r2SCAN run on IrPt2Cu in #65 finished: EFG Vzz (Ir) = 6.68 ×10²¹ V/m², ηQ(Ir) = 0.14, modulus of the iridium nuclear quadrupole coupling e²Qq/h = 132 MHz, highest NQR transition frequency for Ir = 66.1 MHz, EFG Vzz (Pt) = 2.84 ×10²¹ V/m², ηQ(Pt) = 0.65
HSE06+SOC run on beta-boron trioxide in #36, free holes finished: Seebeck coefficient (1e+18 cm⁻³ doping, 600 K) = 828 μV/K, Seebeck coefficient (1e+19 cm⁻³ doping, 600 K) = 629 μV/K, Seebeck coefficient (1e+20 cm⁻³ doping, 600 K) = 431 μV/K, Seebeck coefficient (1e+21 cm⁻³ doping, 600 K) = 238 μV/K
r2SCAN with HSE06 band edges run on indium germanate in #227, substitutional Cl impurity at the O site, site 48f at 0.42 0.12 0.12, in the growth that favours it most (remark: further charges may be stable) finished: formation energy (charge +1, Fermi level at VBM) = -0.07 eV
r2SCAN+SOC run on lead(II) oxide in #62 finished: Sa (undoped, 900 K) = -492 μV/K, Sb (undoped, 900 K) = -984 μV/K, Seebeck coefficient along c at zero doping and T = 900 K = -985 μV/K
r2SCAN+U shifted to the HSE06 gap run on AmVSiO5 in #2 finished: direct absorption coefficient at 589 nm = 11 per μm
r2SCAN+rVV10 with HSE06 band edges run on alpha-tin monosulfide in #62, substitutional Cl impurity at the S site, in the growth that favours it most (remark: further charges may be stable) finished: formation energy (charge -1, Fermi level at VBM) = 2.95 eV
r2SCAN run on sodalite-type Li4Al3Si3O12Cl (remark: signs depend on the cell's orientation) finished: ionic Pockels tensor component r41^ion = 0.04 pm/V
r2SCAN+rVV10 shifted to the HSE06 gap run on Tl3InO3 in #11 finished: theoretical absorption onset energy minus bandgap = 0.62 eV, photovoltaic efficiency limit of a 0.5 μm film from direct optical transitions = 13.9 %
r2SCAN run on Sc3IrIn2Al3 in #189 finished: modulus of the iridium nuclear quadrupole coupling e²Qq/h = 230 MHz, highest NQR transition frequency for Ir = 115 MHz
G0W0@PBE run on Pb3BiV3O12 in Cc, on the r2SCAN structure finished: theoretical direct band gap = 4.26 eV
r2SCAN+rVV10 run on ordered InAs0.75P0.25 in #215, neutral vacant In site, In-rich (remark: ends as As on In's site beside a vacancy of As) finished: defect formation enthalpy ΔHf = 3.5 eV
r2SCAN+SOC run on PaVO4 in #65 finished: magnetic anisotropy energy density = 0.070 MJ/m³, E_MCA = 0.034 meV per magnetic atom
r2SCAN+SOC run on manganese borohydride in #118 finished: magnetic anisotropy energy density = -0.026 MJ/m³
DD-RSH-CAM run on Rb2Zn2AsP in #187, vacant P site (remark: further charges may be stable) finished: (2+/1+) CTL above the VBM = 0.06 eV, (2+/1+) CTL below the CBM = 1.36 eV, (1+/0) CTL above the VBM = 1.30 eV, donor ionization energy (1+/0) = 0.12 eV
r2SCAN run on Eu2Ir3Ga9 in #63 finished: EFG Vzz (Eu) = -3.23 ×10²¹ V/m², modulus of the europium nuclear quadrupole coupling e²Qq/h = 70.4 MHz, highest NQR transition frequency for Eu = 21.0 MHz
r2SCAN+SOC run on Ta2FeB2 in P4/mbm finished: magnetic anisotropy energy density = -3.91 MJ/m³, E_MCA = -1.4 meV per magnetic atom